Computed values

With LDA, we obtain for In2SiGeO7 (Imma) (remark: doubtful: it includes the strain energy of another functional's geometry) an energy of mixing from In2Ge2O7 and In2Si2O7 in the Fd-3m structure of -1.697 meV/atom.